With LAK with a full core hole on r2SCAN geometries, we obtain for an O atom (of a hydroxyl; neighbours Ga at 2.12 Å (which has 5 O), In at 2.23 Å (6 O), In at 2.27 Å (5 O); H at 0.964 Å; 0.96 Å from the defect) at interstitial H (charge +1; as a hydroxyl; nearest metals In at 2.6 Å, Ga at 2.6 Å, In at 3.0 Å, Ga at 3.0 Å and Zn at 3.5 Å) in amorphous InGaZnO4 of low density (5.53 g/cm³) (remark: such values missed their lab check; a learned potential made the glass; includes a lasting rearrangement of the glass) an O K-edge XAS onset shift vs. the same atom in the defect-free structure of 1.49 eV and a change in oxygen K-edge X-ray absorption centroid energy from that of the same atom without the defect of 0.59 eV. Calculations on diffusion of the N self-interstitial in bulk WC-type TaN with DFT-PBEsol (remark: not checked against measurements) yield a migration energy (E_m) of 2.22 eV. Calculations on the gas-phase dissociative electron attachment e⁻ + SiMe2(NHMe) → SiMe2⁻ + NHMe with PBE0-D3(BJ)//ωB97X-D3(BJ) (remark: not checked against measurements) yield a thermodynamic energy threshold E_thr at 0 K of 2.68 eV. With r2SCAN+rVV10, we obtain for NH2/Si(111):Cl, with each top-layer Si bonded to a single Cl (coverage 0.87 per nm², intact) (remark: distant slab atoms move, so it may depend on the cell's size; at best metastable, as a reacted form is lower in r2SCAN+rVV10) an adsorbate-induced shift of the vacuum level of -0.32 eV and an absolute net spin population of the adsorbate from Hirshfeld analysis of 0.11 Bohr magnetons. Calculations on Pd adatom on a free-standing 1H-MoSe2 monolayer containing a single top-layer Se vacancy with HSE06+rVV10 on r2SCAN+rVV10 geometries (remark: the same calculation in r2SCAN+rVV10 missed its lab check) yield a depth of the deepest binding site below the free-atom energy (positive if bound) of 4.21 eV, a relative energy of the permeation transition state (reference: isolated atom) of 0.55 eV, an energy at the global minimum site vs. adatom on the pristine sheet of -2.13 eV and an energy difference between the penetration transition state and an adatom on the pristine sheet, positive if the transition state is higher of 2.62 eV. Calculations on Nb(Si) in α-quartz SiO2 [P3_221, #154] (charge 0, spin 1/2, about C2 symmetry, nucleus: Si with 4 O at 1.61 Å, 3.22 Å from the atom with the most spin, mean of 2 alike) with PBEsol on HSE06 geometries yield a Voronoi atomic spin population ρ of 0.002 electrons. Calculations on gaseous CF3CH2I (name: 1,1,1-trifluoro-2-iodoethane) with ωB97M-V//ωB97X-D3(BJ) (remark: not checked against measurements; spin-contaminated) yield an anion VDE of 2.83 eV. Calculations on N2H4* + Cl* → NH2NH* + HCl* over Ru(0001) at an Cl precoverage of 6.9 per nm² (1.02 nm² cell) with harmonic transition-state theory on optB88-vdW//rev-vdW-DF2 (remark: the same calculation in rev-vdW-DF2 missed its lab check on clean surfaces' barriers; an adsorbed state may be short-lived; the barrier may be too high, as the path starts above the reactants' lowest state) yield a log10 of the backward rate constant in site⁻¹ s⁻¹ at 300 °C and unit coverages of 10.1.